Simulation summary

Formula	Symmetry	System	Theory	Result	measured
hexagonal TiB2	-	point defect N_B, site fraction 1/16	r²SCAN	unit-cell edge length a 3.006 angstrom; cell length c 3.251 angstrom; ⟨dNN⟩ (dopant site, 3-fold coordination) 1.724 angstrom; change in average atomic volume -0.720 %	-
Sc3In2Al3N8	P3m1	-	HSE06	unit-cell edge length a 3.364 angstrom; cell length c 21.38 angstrom	-
CoSn8 intermetallic	P-62m, #189	-	r²SCAN	unit-cell edge length a 8.062 angstrom; cell length c 4.032 angstrom; mass per unit volume 7.379 g/cc; mean nearest-neighbour (NN) spacing 2.852 angstrom; minimum distance between any two atoms 2.727 angstrom	-
Y2NiIn intermetallic	-	(110)-oriented film, approximately 7 Å thick, indexed in the unit cell of the ordered structure	PBEsol	unit-cell edge length a 4.781 angstrom; unit-cell parameter b 7.746 angstrom; mean nearest-neighbour (NN) spacing 2.915 angstrom; separation of the outermost nuclei along the surface normal 4.856 angstrom	-
La6RuSn2	P-62m	-	r²SCAN	unit-cell edge length a 8.445 angstrom; cell length c 4.562 angstrom; mass per unit volume 6.906 g/cc; mean nearest-neighbour (NN) spacing 3.204 angstrom; minimum distance between any two atoms 2.974 angstrom	-
barium calcium silver arsenide (BaCaAg2As2)	P-3m1, #164	point defect Zn_Ag, 5.56% Zn doping	r²SCAN	unit-cell edge length a 4.543 angstrom; cell length c 8.342 angstrom; ⟨dNN⟩ (dopant site, 3-fold coordination) 2.502 angstrom; change in average atomic volume -0.008 %	-
lithium barium bismuth oxide (LiBa4Bi3O12)	Im-3m, #229	-	HSE06	unit-cell edge length a 8.481 angstrom; mass per unit volume 7.486 g/cc; mean nearest-neighbour (NN) spacing 2.248 angstrom; average nearest-neighbor distance around Ba (CN = 12) 3.000 angstrom	-
CeMn2Si2	I4/mmm	-	PBEsol	unit-cell edge length a 3.896 angstrom; cell length c 10.25 angstrom; mass per unit volume 6.537 g/cc; mean nearest-neighbour (NN) spacing 2.483 angstrom; average nearest-neighbor distance around Ce (CN = 16) 3.122 angstrom	a = 4.01, c = 10.523 Å (ThCr2Si2 type, powder, X-ray diffraction)
MoFeLiO4Cl	P21/m, #11	point defect Ga_Fe, site fraction 1/4	r²SCAN	unit-cell edge length a 5.049 angstrom; unit-cell parameter b 6.832 angstrom; cell length c 6.919 angstrom; ⟨dNN⟩ (dopant site, 4-fold coordination) 1.943 angstrom; change in average atomic volume -1.788 %	-
SnCdPSb	Cc, #9	point defect Ag_Cd, 10% Ag doping	r²SCAN	unit-cell edge length a 8.836 angstrom; unit-cell parameter b 8.831 angstrom; cell length c 7.425 angstrom; ⟨dNN⟩ (dopant site, 4-fold coordination) 2.617 angstrom; change in average atomic volume -0.698 %	-
scandium zirconium nitride (ScZr2N3)	P-3m1, #164	-	r²SCAN	unit-cell edge length a 3.223 angstrom; cell length c 7.887 angstrom; mass per unit volume 6.304 g/cc; mean nearest-neighbour (NN) spacing 2.275 angstrom; minimum distance between any two atoms 2.270 angstrom	-
karelianite (V2O3)	-	point defect H_O, site fraction 1/24	r²SCAN	unit-cell edge length a 4.988 angstrom; cell length c 13.96 angstrom; ⟨dNN⟩ (dopant site, 4-fold coordination) 2.038 angstrom; change in average atomic volume 0.176 %	-
Cs2SnBr4I2	I4/mmm	-	r²SCAN	unit-cell edge length a 8.083 angstrom; cell length c 11.05 angstrom	-
scandium zirconium silicide (ScZrSi)	P4/nmm, #129	-	r²SCAN	unit-cell edge length a 4.060 angstrom; cell length c 7.463 angstrom; mass per unit volume 4.435 g/cc; mean nearest-neighbour (NN) spacing 2.830 angstrom; minimum distance between any two atoms 2.810 angstrom	-
CaLaIr intermetallic	Pnma, #62	-	r²SCAN	unit-cell edge length a 8.173 angstrom; unit-cell parameter b 4.469 angstrom; cell length c 8.804 angstrom	-
ordered Ge6.5Si0.5C	P1, #1	point defect Pb_Ge (site 2 of 13), site fraction 1/26	r²SCAN	unit-cell edge length a 3.841 angstrom; unit-cell parameter b 6.653 angstrom; cell length c 13.08 angstrom; ⟨dNN⟩ (dopant site, 2-fold coordination) 2.444 angstrom; change in average atomic volume 2.241 %	-